crystal	space group	case	functional	remark	result	experiment
phosphorus	Amm2	neutral Cu_i, calculated in a cell of 24 atoms	TASK	-	theoretical largest Eg near the Fermi energy 1.212 eV; theoretical highest occupied to lowest unoccupied eigenvalue gap 0.000 eV	undoped P (black phosphorus, Cmce): band gap = 0.3 eV (bulk)
francium rubidium antimonide Fr2RbSb	P6_3/mmc	Bi_Sb, 1-in-8 replacement	hybrid DFT (HSE06)	-	theoretical largest Eg near the Fermi energy 0.262 eV; theoretical highest occupied to lowest unoccupied eigenvalue gap 0.262 eV	-
Al2BAs3	I-4m2	-	DD-RSH-CAM	-	theoretical largest Eg near the Fermi energy 1.492 eV; theoretical highest occupied to lowest unoccupied eigenvalue gap 1.492 eV	-
zinc metasilicate	R3m	-	PBEsol+SOC	-	theoretical largest Eg near the Fermi energy 2.145 eV; theoretical highest occupied to lowest unoccupied eigenvalue gap 2.145 eV	-
BiTeO4	P1	Pb substituting for Bi (site 3 of 3), 1 in 8	r2SCAN+rVV10	doubtful	theoretical largest Eg near the Fermi energy 1.809 eV	-
MoWO6	P4mm	neutral W vacancy, 32-atom cell	DFT (PBEsol)	doubtful: the cell's symmetry or starting geometry may have kept it from a lower structure	theoretical largest Eg near the Fermi energy 1.024 eV; theoretical highest occupied to lowest unoccupied eigenvalue gap 0.000 eV	-
ZnAl4GeN6	Cm	-	hybrid DFT (HSE06)	-	theoretical largest Eg near the Fermi energy 4.309 eV; theoretical highest occupied to lowest unoccupied eigenvalue gap 4.309 eV	-
MgSiO3 post-perovskite	Cmcm	-	DD-RSH-CAM	-	theoretical largest Eg near the Fermi energy 8.989 eV; theoretical highest occupied to lowest unoccupied eigenvalue gap 8.989 eV	MgSiO3 (enstatite, Pbca): band gap = 8.8 eV (300 K, normal-incidence specular reflectance)